Computed values

| crystal | system | method | remark | result |
|---|---|---|---|---|
| InP (space group F-43m) doped with 6.1×10²⁰ cm⁻³ Ca occupying 3.12% of the In sublattice | non-SOC calculation, ordered array of charge-neutral dopants, undoped r2SCAN+rVV10 cell parameters | TASK on r2SCAN geometries | the same calculation in HSE06 missed its lab check | computed change in the band gap (undoped host with as many holes in jellium) 0.015 eV; rise of the absorption edge (undoped host with as many holes in jellium) 0.343 eV; optical effective mass (undoped host with as many holes in jellium) 0.500 m_e; unscreened plasma energy (undoped host with as many holes in jellium) 1.30 eV |
| BP (F-43m) with Sn on 6.25% of the B sites (2.7×10²¹ cm⁻³) | periodic array of neutral dopants, at the undoped r2SCAN lattice, no spin-orbit coupling | HSE06 on r2SCAN geometries | this method missed its lab check | computed change in the band gap (undoped host with as many electrons in jellium) -0.070 eV; optical effective mass (undoped host with as many electrons in jellium) 0.426 m_e; unscreened plasma energy (undoped host with as many electrons in jellium) 2.95 eV |
| Sn-doped InN (P63mc, 6.25% of In sites substituted, 2.0×10²¹ cm⁻³) | periodic neutral impurities, r2SCAN lattice of the undoped host, spin-orbit coupling neglected | HSE06 on r2SCAN geometries | this method missed its lab check | computed change in the band gap (undoped host with as many electrons in jellium) -0.182 eV; rise of the absorption edge (undoped host with as many electrons in jellium) 2.281 eV; optical effective mass (undoped host with as many electrons in jellium) 0.514 m_e; unscreened plasma energy (undoped host with as many electrons in jellium) 2.32 eV |
| GaP (space group F-43m) doped with 7.7×10²⁰ cm⁻³ Si occupying 3.12% of the Ga sublattice | periodic neutral impurities, r2SCAN lattice of the undoped host, spin-orbit coupling neglected | DFT-r2SCAN | the same calculation in HSE06 missed its lab check | computed change in the band gap (undoped host with as many electrons in jellium) -0.009 eV |